- CaP₂O₆ in Cc, #9: r2SCAN calculated least direct gap 6.55 eV